Computed values

Crystal; System; Functional; Remark; Result
bilayer of GaSe-type In2SSe (S-In-In-Se from the bottom) on InSe in AbbA BaaB stacking; stacking notation starts at the bottom, capitals mark anions, common in-plane lattice imposed on the layers; optB86b-vdW; not checked against measurements; "Δφ (electrostatic potential in vacuum, above minus below) 149.5 mV; in-plane rigid-layer mode frequency 12.6 cm-1; rigid-layer compressional mode frequency 24.8 cm-1"
bilayer of GaSe-type In2SeTe (Se-In-In-Te from the bottom) midway between AbbA BccB and AbbA CaaC stacking; site letters run upward through the stack, cations lowercase and anions uppercase; HSE06-D3(BJ) on r2SCAN+rVV10 geometries; not checked against measurements; Δφ (electrostatic potential in vacuum, above minus below) 520.8 mV
bilayer of ZrSSe (Se-Zr-S from the bottom) on ZrSe2 in AbC AcB stacking; stacking notation starts at the bottom, capitals mark anions, common in-plane lattice imposed on the layers; rev-vdW-DF2; not checked against measurements; "Δφ (electrostatic potential in vacuum, above minus below) 140.2 mV; in-plane rigid-layer mode frequency 15.0 cm-1; rigid-layer compressional mode frequency 34.2 cm-1"
bilayer of BiTeCl (Te-Bi-Cl from the bottom) in AbC AbC stacking; site letters run upward through the stack, cations lowercase and anions uppercase; rev-vdW-DF2; not checked against measurements; "Δφ (electrostatic potential in vacuum, above minus below) -1961.2 mV; in-plane rigid-layer mode frequency 14.2 cm-1; rigid-layer compressional mode frequency 22.6 cm-1"
a bilayer of ZrSSe (Se-Zr-S from the bottom) on SnS2 in AbC CbA stacking; sites lettered from the bottom, anions in capitals, strained to a common lattice; rev-vdW-DF2; not checked against measurements; Δφ (electrostatic potential in vacuum, above minus below) -51.8 mV
SnSSe on SnS2 with the Se plane at the interface (Se-Sn-S upward), midway between AbC AcB and AbC BaC stacking; stacking notation starts at the bottom, capitals mark anions, common in-plane lattice imposed on the layers; rev-vdW-DF2; not checked against measurements; Δφ (electrostatic potential in vacuum, above minus below) -250.2 mV
bilayer of boron phosphide on WSSe (Se-W-S from the bottom) in AbA Bc stacking; stacking notation starts at the bottom, capitals mark anions, common in-plane lattice imposed on the layers; rev-vdW-DF2; not checked against measurements; "Δφ (electrostatic potential in vacuum, above minus below) -545.1 mV; in-plane rigid-layer mode frequency 28.6 cm-1; rigid-layer compressional mode frequency 57.2 cm-1"
a bilayer of MoSiGeN4 (N-Si-N-Mo-N-Ge-N from the bottom) on MoSi2N4 in AbBcBbA AbBcBbA stacking; sites lettered from the bottom, anions in capitals, strained to a common lattice; HSE06-D3(BJ) on r2SCAN+rVV10 geometries; not checked against measurements; Δφ (electrostatic potential in vacuum, above minus below) -586.5 mV
parallel bilayer of GaSe-type AlSe on SnS2 midway between AbC AbbA and AbC BccB stacking; stacking notation starts at the bottom, capitals mark anions, common in-plane lattice imposed on the layers; HSE06-D3(BJ) on r2SCAN+rVV10 geometries; not checked against measurements; Δφ (electrostatic potential in vacuum, above minus below) 42.4 mV
a parallel bilayer of H-WTe2 on ZrS2 midway between AbC AbA and AbC BcB stacking; sites lettered from the bottom, anions in capitals, strained to a common lattice; optB86b-vdW; "not checked against measurements; rough, as the gap is nearly or fully closed"; Δφ (electrostatic potential in vacuum, above minus below) 620.7 mV
a bilayer of H-WSeTe (Se-W-Te from the bottom) in AbA AcA stacking; sites lettered from the bottom, anions in capitals; HSE06-D3(BJ) on r2SCAN+rVV10 geometries; not checked against measurements; Δφ (electrostatic potential in vacuum, above minus below) 1470.7 mV